First-principles data

Q: What does PET-OMat-S (machine-learned potential) give for In substituting for Mo in TiMoCN (space group P3m1, #156) (1/9 substitution)?
A: The substitution energy E<sub>sub</sub> is 2.7 eV.

Task: estimate the DFT-PBE result for ZnCdAl<sub>4</sub>O<sub>8</sub> (space group F-43m, #216) (remark: doubtful).
Answer: directional harmonic mean hole mass ⟨1/m<sub>h</sub>*⟩⁻¹ 0.884 mₑ